| crystal | space group | system | method | remark | surface energy per unit area [J m-2] |
|---|---|---|---|---|---|
| LaSbTe(001) surface | P4/nmm | 9.4 Å film | DFT-LDA | doubtful: it includes the strain energy of another functional's geometry | 0.48 |